Calculated properties

When ScSbSe3 [R3m] is calculated with r2SCAN with spin–orbit coupling (remark: The undoped crystal's own electrons and holes change the coefficient by 10 μV/K or more up to 10¹⁸ per cm³ at 900 K, and the second set's often at heavier doping and lower temperature too. Those values hang on the gap, and on giving electrons and holes the same relaxation time. r2SCAN usually makes a gap too narrow. HSE06 gives these bands a gap of 0.98 eV), the equilibrium electron-hole pair density of the undoped crystal at 600 K is 1.6e+16 per cm³ and the equilibrium electron-hole pair density of the undoped crystal at 900 K is 4.9e+17 per cm³.
When MgNaAs [P4/nmm] is calculated with HSE06 with spin–orbit coupling, the equilibrium electron-hole pair density of the undoped crystal at 900 K is 1e+15 per cm³.
When SrTeSe2 [Pm] is calculated with r2SCAN with spin–orbit coupling (remark: The undoped crystal's own electrons and holes change the coefficient by 10 μV/K or more up to 10¹⁸ per cm³ at 600 K and up to 10¹⁹ at 900 K, and the second set's often at heavier doping and lower temperature too. Those values, of which some even have their sign reversed, hang on the gap, and on giving electrons and holes the same relaxation time. r2SCAN usually makes a gap too narrow. HSE06 gives these bands a gap of 0.78 eV), the equilibrium electron-hole pair density of the undoped crystal at 300 K is 6.6e+14 per cm³, the equilibrium electron-hole pair density of the undoped crystal at 600 K is 2.6e+17 per cm³ and the equilibrium electron-hole pair density of the undoped crystal at 900 K is 3.2e+18 per cm³.
We ran r2SCAN with spin–orbit coupling on PdAg2P2O7 [C2/c] (remark: The undoped crystal's own electrons and holes change the coefficient by 10 μV/K or more up to 10¹⁸ per cm³ at 900 K, and the second set's often at heavier doping and lower temperature too. Those values hang on the gap, and on giving electrons and holes the same relaxation time. r2SCAN usually makes a gap too narrow. HSE06 gives these bands a gap of 3.13 eV) and found that its equilibrium electron-hole pair density of the undoped crystal at 900 K is 5.5e+16 per cm³.
When GaCu2BSe4 [I-4] is calculated with r2SCAN with spin–orbit coupling, the equilibrium electron-hole pair density of the undoped crystal at 900 K is 1.8e+16 per cm³.
We ran r2SCAN with spin–orbit coupling on Ag2SrGe2 [I4/mmm] (remark: The undoped crystal's own electrons and holes change the coefficient by 10 μV/K or more up to 10²⁰ per cm³ at 300 K, up to 10²¹ at 600 K and up to 10²¹ at 900 K, and the second set's often at heavier doping and lower temperature too. Those values hang on the overlap, and on giving electrons and holes the same relaxation time. r2SCAN can close a real gap) and found that its equilibrium electron-hole pair density of the undoped crystal at 300 K is 6.2e+21 per cm³, its equilibrium electron-hole pair density of the undoped crystal at 600 K is 6.2e+21 per cm³ and its equilibrium electron-hole pair density of the undoped crystal at 900 K is 6.2e+21 per cm³.
We ran r2SCAN with spin–orbit coupling on marcasite FeS2 [Pnnm] (remark: The undoped crystal's own electrons and holes change the coefficient by 10 μV/K or more up to 10¹⁸ per cm³ at 900 K, and the second set's often at heavier doping and lower temperature too. Those values hang on the gap, and on giving electrons and holes the same relaxation time. r2SCAN usually makes a gap too narrow. HSE06 gives these bands a gap of 2.24 eV) and found that its equilibrium electron-hole pair density of the undoped crystal at 600 K is 1.4e+15 per cm³ and its equilibrium electron-hole pair density of the undoped crystal at 900 K is 2.6e+17 per cm³.
When SmMgTl [P-62m] is calculated with hybrid DFT (HSE06), the equilibrium electron-hole pair density of the undoped crystal at 300 K is 1.6e+20 per cm³, the equilibrium electron-hole pair density of the undoped crystal at 600 K is 2e+20 per cm³ and the equilibrium electron-hole pair density of the undoped crystal at 900 K is 2.6e+20 per cm³.
We ran r2SCAN with spin–orbit coupling on LaAuSn [P63mc] (remark: The undoped crystal's own electrons and holes change the coefficient by 10 μV/K or more up to 10²⁰ per cm³ at 300 K, up to 10²⁰ at 600 K and up to 10²⁰ at 900 K, and the second set's often at heavier doping and lower temperature too. Those values, of which some even have their sign reversed, hang on the overlap, and on giving electrons and holes the same relaxation time. r2SCAN can close a real gap) and found that its equilibrium electron-hole pair density of the undoped crystal at 300 K is 9.1e+19 per cm³, its equilibrium electron-hole pair density of the undoped crystal at 600 K is 1.6e+20 per cm³ and its equilibrium electron-hole pair density of the undoped crystal at 900 K is 2.6e+20 per cm³.
We ran HSE06 with spin–orbit coupling on Sn2ZnBeAs4 [I-42m] and found that its equilibrium electron-hole pair density of the undoped crystal at 600 K is 9.2e+15 per cm³ and its equilibrium electron-hole pair density of the undoped crystal at 900 K is 2.4e+17 per cm³.
We ran HSE06 with spin–orbit coupling on Al2Os [I4/mmm] and found that its equilibrium electron-hole pair density of the undoped crystal at 600 K is 3.4e+15 per cm³ and its equilibrium electron-hole pair density of the undoped crystal at 900 K is 2.1e+17 per cm³.
When GaSr3N3 [P6_3/m] is calculated with r2SCAN with spin–orbit coupling (remark: The undoped crystal's own electrons and holes change the coefficient by 10 μV/K or more up to 10¹⁹ per cm³ at 900 K, and the second set's often at heavier doping and lower temperature too. Those values, of which some even have their sign reversed, hang on the gap, and on giving electrons and holes the same relaxation time. r2SCAN usually makes a gap too narrow. HSE06 gives these bands a gap of 1.43 eV), the equilibrium electron-hole pair density of the undoped crystal at 600 K is 1.7e+16 per cm³ and the equilibrium electron-hole pair density of the undoped crystal at 900 K is 6.1e+17 per cm³.